{"formula": "Ag24Sb7AsS32", "sg": "Cm", "xc": "r2SCANh", "volumetric mass density [g/cc]": 4.90, "E_hull (compound itself excluded from the hull) [meV per atom]": 0}
{"formula": "CaGe", "sg": "Cmcm, no. 63", "xc": "GGA-PBEsol", "volumetric mass density [g/cc]": 3.90, "E_hull (compound itself excluded from the hull) [meV per atom]": -50, "DOS at the Fermi level [per eV per atom]": 0.45}
{"formula": "Bi2BaS4", "sg": "P-6, no. 174", "xc": "r2SCAN+rVV10", "volumetric mass density [g/cc]": 6.02, "E_hull (compound itself excluded from the hull) [meV per atom]": -60, "cohesive energy [eV/atom]": 3.89}
{"formula": "BiCu", "sg": "Pmma, no. 51", "xc": "r2SCAN+rVV10", "volumetric mass density [g/cc]": 10.42, "E_hull (compound itself excluded from the hull) [meV per atom]": 80, "cohesive energy [eV/atom]": 3.24, "DOS at the Fermi level [per eV per atom]": 0.29}
{"formula": "NiCo3Si8", "sg": "Pm-3m, no. 221", "xc": "revTPSS", "volumetric mass density [g/cc]": 5.10, "DOS at the Fermi level [per eV per atom]": 0.27}
{"formula": "SnPdMg", "sg": "F-43m, no. 216", "xc": "r²SCAN", "volumetric mass density [g/cc]": 6.63, "E_hull (compound itself excluded from the hull) [meV per atom]": -7, "cohesive energy [eV/atom]": 3.56, "DOS at the Fermi level [per eV per atom]": 0.42}
{"formula": "InHf4N2", "sg": "Cmcm, no. 63", "xc": "r²SCAN", "volumetric mass density [g/cc]": 12.82, "E_hull (compound itself excluded from the hull) [meV per atom]": 117, "cohesive energy [eV/atom]": 6.47, "DOS at the Fermi level [per eV per atom]": 0.35}
{"formula": "CuCaSF", "sg": "P4/nmm, no. 129", "xc": "r²SCAN", "volumetric mass density [g/cc]": 4.29, "E_hull (compound itself excluded from the hull) [meV per atom]": 3, "cohesive energy [eV/atom]": 4.73}
{"formula": "Sr2PO4I", "sg": "P2_1/c, no. 14", "xc": "r²SCAN", "volumetric mass density [g/cc]": 4.13, "E_hull (compound itself excluded from the hull) [meV per atom]": -25, "cohesive energy [eV/atom]": 5.41}
{"formula": "Ti27C27H", "sg": "P3m1", "case": "no spin", "xc": "r²SCAN", "volumetric mass density [g/cc]": 4.89, "cohesive energy [eV/atom]": 7.03, "DOS at the Fermi level [per eV per atom]": 0.131}
{"formula": "In2W3O12", "sg": "Pbcn", "xc": "r²SCAN", "volumetric mass density [g/cc]": 5.07, "E_hull (compound itself excluded from the hull) [meV per atom]": 9, "cohesive energy [eV/atom]": 5.86}
{"formula": "La2SnO5", "sg": "Pnma", "xc": "r²SCAN", "volumetric mass density [g/cc]": 6.39, "E_hull (compound itself excluded from the hull) [meV per atom]": 54, "cohesive energy [eV/atom]": 6.20}
{"formula": "TiSn2", "sg": "Fddd", "xc": "r2SCAN+rVV10", "volumetric mass density [g/cc]": 7.15, "E_hull (compound itself excluded from the hull) [meV per atom]": 36, "cohesive energy [eV/atom]": 4.21, "DOS at the Fermi level [per eV per atom]": 0.69}
{"formula": "InZr3N2", "sg": "P63/mmc", "xc": "r2SCAN+rVV10", "volumetric mass density [g/cc]": 7.44, "E_hull (compound itself excluded from the hull) [meV per atom]": 25, "cohesive energy [eV/atom]": 6.53, "DOS at the Fermi level [per eV per atom]": 0.48}
{"formula": "IrV2B2", "sg": "Pnnm, no. 58", "xc": "GGA-PBEsol", "volumetric mass density [g/cc]": 10.50, "E_hull (compound itself excluded from the hull) [meV per atom]": 47, "DOS at the Fermi level [per eV per atom]": 0.55}
{"formula": "InLi", "sg": "Fd-3m, no. 227", "xc": "GGA-PBEsol", "volumetric mass density [g/cc]": 5.19, "E_hull (compound itself excluded from the hull) [meV per atom]": 17, "DOS at the Fermi level [per eV per atom]": 0.20, "lab value": "density = 5.158 g/cm³ (single crystal, 293 K)"}
{"formula": "Ba3V2O8", "sg": "R-3m", "xc": "r²SCAN", "volumetric mass density [g/cc]": 5.16, "E_hull (compound itself excluded from the hull) [meV per atom]": -141, "cohesive energy [eV/atom]": 6.08, "lab value": "density = 5.14 g/cm³ (hexagonal, 298 K)"}
{"formula": "GdNaGeO4", "sg": "Pnma, no. 62", "xc": "r²SCAN", "volumetric mass density [g/cc]": 5.28, "E_hull (compound itself excluded from the hull) [meV per atom]": -31, "cohesive energy [eV/atom]": 5.54}
{"formula": "Sm2Cd3Sn3", "sg": "Pmmm", "xc": "r2SCAN+rVV10", "volumetric mass density [g/cc]": 8.48, "E_hull (compound itself excluded from the hull) [meV per atom]": 3, "DOS at the Fermi level [per eV per atom]": 0.39}
{"formula": "TaMoN", "sg": "P4/nmm", "xc": "r2SCAN+rVV10", "volumetric mass density [g/cc]": 13.14, "E_hull (compound itself excluded from the hull) [meV per atom]": 12, "cohesive energy [eV/atom]": 7.32, "DOS at the Fermi level [per eV per atom]": 0.23}
{"formula": "InLa2O2", "sg": "I4/mmm, no. 139", "xc": "r²SCAN", "volumetric mass density [g/cc]": 5.93, "E_hull (compound itself excluded from the hull) [meV per atom]": 20, "cohesive energy [eV/atom]": 5.85}
{"formula": "Cd2TeO5", "sg": "C2/c", "xc": "r²SCAN", "volumetric mass density [g/cc]": 6.99, "E_hull (compound itself excluded from the hull) [meV per atom]": 13, "cohesive energy [eV/atom]": 3.58}
{"formula": "Ni6Fe5Ge", "sg": "P4/mmm, no. 123", "xc": "r²SCAN", "volumetric mass density [g/cc]": 8.61, "E_hull (compound itself excluded from the hull) [meV per atom]": 29, "cohesive energy [eV/atom]": 4.70, "DOS at the Fermi level [per eV per atom]": 0.65}
{"formula": "Sc2GeTe4", "sg": "C2/m, no. 12", "xc": "r²SCAN", "volumetric mass density [g/cc]": 5.31, "E_hull (compound itself excluded from the hull) [meV per atom]": 53, "cohesive energy [eV/atom]": 3.99}
{"formula": "SrPr7Ni8Bi8", "sg": "F-43m", "xc": "HSE", "volumetric mass density [g/cc]": 9.10, "E_hull (compound itself excluded from the hull) [meV per atom]": 38}
{"formula": "AgGaSnSe4", "sg": "I-4", "xc": "r2SCAN+rVV10", "volumetric mass density [g/cc]": 5.42, "E_hull (compound itself excluded from the hull) [meV per atom]": 11, "cohesive energy [eV/atom]": 3.38, "lab value": "AgGaSnSe4 (tetragonal): density = 5.419 g/cm³ (calculated from X-ray cell)"}
{"formula": "Bi2Ba2O5", "sg": "P2_1/c, no. 14", "xc": "r2SCAN+rVV10", "volumetric mass density [g/cc]": 7.77, "E_hull (compound itself excluded from the hull) [meV per atom]": -36, "cohesive energy [eV/atom]": 4.77}
{"formula": "Ge2Cl3F", "sg": "P-1", "xc": "r2SCAN+rVV10", "volumetric mass density [g/cc]": 2.94, "E_hull (compound itself excluded from the hull) [meV per atom]": 51, "cohesive energy [eV/atom]": 3.36}
{"formula": "SnInF3", "sg": "Cm, no. 8", "xc": "r2SCAN+rVV10", "volumetric mass density [g/cc]": 5.01, "E_hull (compound itself excluded from the hull) [meV per atom]": 97, "cohesive energy [eV/atom]": 3.93}
{"formula": "AuCs4Cl3", "sg": "P4/mmm, no. 123", "xc": "r2SCAN+rVV10", "volumetric mass density [g/cc]": 4.98, "E_hull (compound itself excluded from the hull) [meV per atom]": 5, "cohesive energy [eV/atom]": 3.19}
{"formula": "rock-salt DyP", "xc": "r²SCAN", "volumetric mass density [g/cc]": 7.07, "E_hull (compound itself excluded from the hull) [meV per atom]": -272, "DOS at the Fermi level [per eV per atom]": 0.08, "lab value": "density = 7.107 g/cm³ (X-ray)"}
{"formula": "Ti3Fe7O15", "sg": "P-1, no. 2", "xc": "r2SCAN+U", "volumetric mass density [g/cc]": 4.93, "E_hull (compound itself excluded from the hull) [meV per atom]": 5}